Computed values

crystal; functional; new Al–Si bond length in the first product [Å]; Mayer bond index for the Al-Si bond formed in the first product; charge on Al in the first product from Hirshfeld population analysis [e]; new H–C bond length in the second product [Å]; Mayer bond order of the new H-C bond in the second product
the gas-phase silylation Al(CH3)3 + SiH4 → Al(SiH3)(CH3)2 + CH4; ωB97X-D3(BJ); 2.45; 0.90; 0.51; 1.10; 1.00